Within PET-OMat-S (machine-learned potential), the neutral Co_Rh defect in Ni9Co2Rh (space group P4/mmm, tetragonal) (48-atom cell, from the pure elements) is found to have an energy of formation of -0.10 eV. The neutral V_Ta defect in Ta2O5 (tantala) (space group Cmcm, orthorhombic) (42-atom cell, O-rich) was studied in DFT-PBEsol (remark: doubtful: the cell isn't fully relaxed), where its energy of formation equals 4.77 eV. Within BEEF-vdW, a neutral Ti-on-Mn antisite in Ti2MnTe6 (space group P-3m1) (36-atom cell, from the pure elements) (remark: doubtful: it includes the strain energy of another functional's geometry) is found to have an energy of formation of -1.12 eV. The neutral H_i defect in AlMo2WN4 (space group P3m1, trigonal) (32-atom cell, from the pure elements) was studied in DFT-r2SCAN, where its energy of formation equals -0.51 eV. Within DFT-r2SCAN, the neutral V_W defect in Ir7W (space group Fm-3m, cubic) (32-atom cell, Ir-rich) (remark: doubtful) is found to have an energy of formation of 0.79 eV. Within r2SCAN-L, the neutral V_Nb defect (16-fold site) in NbBe3 (space group R-3m, rhombohedral) (48-atom cell, Nb-rich) (remark: doubtful: it includes the strain energy of another functional's geometry) is found to have an energy of formation of 3.64 eV. A neutral Al vacancy (site 3 of 3) in Ba2MgGa3Al4 (space group P-4m2) (30-atom cell, from the pure elements) was studied in DFT-r2SCAN, where its energy of formation equals 0.62 eV. Within DFT (LDA), the neutral V_Mg defect (next to 12 Mg) in ZrMg3 (space group P4/mmm, tetragonal) (48-atom cell, Zr-rich) (remark: doubtful: it includes the strain energy of another functional's geometry) is found to have an energy of formation of 1.10 eV. Within r2SCAN+D3(BJ)-ATM, the neutral Te_Ti defect in TiZrTe4 (space group P2/m, monoclinic) (24-atom cell, from the pure elements) is found to have an energy of formation of 3.27 eV. Within DFT-PBEsol, the neutral V_P defect (site 4 of 8) in AlGa7P8 (space group Cm, monoclinic) (32-atom cell, from the pure elements) is found to have an energy of formation of 2.34 eV. Within DFT-PBEsol, the neutral v_Si defect (site 1 of 8) in WV2TiSi8 (space group P2, monoclinic) (36-atom cell, from the pure elements) is found to have an energy of formation of 1.87 eV. Within DFT-PBEsol, the neutral V_Mg defect in Mg8SiGe3 (space group Pm-3m, cubic) (24-atom cell, from the pure elements) (remark: doubtful) is found to have an energy of formation of 1.73 eV. A neutral Rh-on-Sc antisite (site 1 of 2) in Sc2Rh4ZnGa (space group P4/mmm) (32-atom cell, from the pure elements) was studied in MS-B86bl (remark: doubtful: it includes the strain energy of another functional's geometry), where its energy of formation equals 2.65 eV. Within DFT-PBEsol, a neutral vanadium-on-Ta antisite defect in VNb4TaN6 (space group R3, rhombohedral) (48-atom cell, from the pure elements) is found to have an energy of formation of 0.33 eV. Within optB88-vdW, the neutral V_Sr defect in Ga2SrTe4 (space group Cccm, orthorhombic) (28-atom cell, from the pure elements) (remark: doubtful: it includes the strain energy of another functional's geometry) is found to have an energy of formation of 5.41 eV. Within DFT-HSE06, the neutral Hg_S defect (site 1 of 2) in Zn5HgS4Te2 (space group R3, rhombohedral) (24-atom cell, from the pure elements) (remark: doubtful: it includes the strain energy of another functional's geometry) is found to have an energy of formation of 3.36 eV.